DFT results

| Compound | Case | Method | Remark | Result |
|---|---|---|---|---|
| β-Si3N4(0001) (6.0 NH2/nm², 6.0 NH/nm²) | surface N atom (bonded to 2 H, and to F of the adsorbate; donating an H bond to F, donating an H bond to N; 1.6 Å above the adsorbate-free surface's top heavy atom) beside reacted F2 (split into FH2N (with NH2 from the slab, with no bond to the surface) and F (on Si)), surface coverage 0.67 nm⁻² | HSE06 ΔSCF on r2SCAN+rVV10 geometries | its lab check passed, but had no case like this; other products may be lower; less sure, as electrons probably drifted into a level that the hole pulls down | BE(N 1s) relative to E_vac of the surface prior to adsorption (single-line experimental calibration) 405.38 eV; XPS chemical shift of N 1s from the substrate component 4.94 eV |
| α-cristobalite SiO2(101) surface with 4.9 single silanol groups per nm² | N atom (in a molecule with no bond to the surface; bonded to H and 2 Si; accepting an H bond from O) of intact adsorbed SiMe3(NHSiMe3), surface coverage 0.61 nm⁻² | PBEsol ΔSCF on r2SCAN+rVV10 geometries | its lab check passed, but had no case like this | BE(N 1s) relative to E_vac of the surface prior to adsorption (single-line experimental calibration) 403.64 eV |